When a (11-20)-oriented surface of rhombohedral germanium selenide [No. 160] (3.9 Å thick layer) is calculated with DFT-PBEsol, the average nearest-neighbour interatomic distance is 2.568 Å, the vertical distance between the film's topmost and bottommost nuclei is 1.724 Å and the shortest interatomic distance d_min is 2.568 Å. When a (001)-oriented surface of rock-salt gallium nitride [No. 225] (6.4 Å thick layer) is calculated with DFT-PBE, the average nearest-neighbour interatomic distance is 2.113 Å, the vertical distance between the film's topmost and bottommost nuclei is 4.276 Å and the shortest interatomic distance d_min is 2.089 Å. We ran DFT-PBEsol on a (001)-oriented surface of BaAg2TiSe4 [No. 23] (12.6 Å thick layer) and found that its average nearest-neighbour interatomic distance is 2.550 Å, its vertical distance between the film's topmost and bottommost nuclei is 11.26 Å and its shortest interatomic distance d_min is 2.394 Å. We ran DFT-r2SCAN on a (010)-oriented surface of calcium carbide-II (4.1 Å thick layer) and found that its average nearest-neighbour interatomic distance is 1.651 Å, its vertical distance between the film's topmost and bottommost nuclei is 2.983 Å and its shortest interatomic distance d_min is 1.251 Å. We ran DFT-PBE on a nanosheet of ordered SnSe0.5S1.5 and found that its average nearest-neighbour interatomic distance is 2.625 Å, its thickness t measured between outermost atomic centres is 3.290 Å, its lattice parameter a is 7.481 Å, its mean Se–neighbor distance (3 nearest neighbors) is 2.715 Å and its mean S–neighbor distance (3 nearest neighbors) is 2.608 Å. When the (11-20) surface of CdZnO2 [R3m] (6.9 Å film) is calculated with DFT-PBE, the average nearest-neighbour interatomic distance is 1.983 Å, the vertical distance between the film's topmost and bottommost nuclei is 5.518 Å and the shortest interatomic distance d_min is 1.880 Å. We ran DFT-PBEsol on a (100)-oriented surface of SrPtGe3 [No. 107] (4.5 Å thick layer) and found that its average nearest-neighbour interatomic distance is 2.647 Å, its vertical distance between the film's topmost and bottommost nuclei is 3.041 Å and its shortest interatomic distance d_min is 2.478 Å. When a (010)-oriented surface of ordered Ta0.5Nb0.5Al3 [No. 12] (7.7 Å thick layer) is calculated with DFT-PBEsol, the average nearest-neighbour interatomic distance is 2.686 Å, the vertical distance between the film's topmost and bottommost nuclei is 5.780 Å and the shortest interatomic distance d_min is 2.654 Å. We ran DFT-PBE on a (110)-oriented surface of CsCl-type ScRu (4.5 Å thick layer) and found that its average nearest-neighbour interatomic distance is 2.631 Å, its vertical distance between the film's topmost and bottommost nuclei is 2.466 Å and its shortest interatomic distance d_min is 2.631 Å. When a (100)-oriented surface of ferroelectric orthorhombic zirconia (10.6 Å thick layer) is calculated with DFT-PBE, the average nearest-neighbour interatomic distance is 2.023 Å, the vertical distance between the film's topmost and bottommost nuclei is 10.26 Å and the shortest interatomic distance d_min is 1.984 Å. When a nanosheet of W2MoS5Se [No. 8] (1 layer thick) is calculated with PBE+D3(BJ), the average nearest-neighbour interatomic distance is 2.419 Å, the thickness t measured between outermost atomic centres is 3.325 Å, the lattice parameter a is 3.176 Å and the lattice parameter b is 16.50 Å. We ran DFT-PBE on a (100)-oriented surface of HfZr5N6 [No. 12] (13.8 Å thick layer) and found that its average nearest-neighbour interatomic distance is 2.237 Å, its vertical distance between the film's topmost and bottommost nuclei is 11.62 Å and its shortest interatomic distance d_min is 2.145 Å.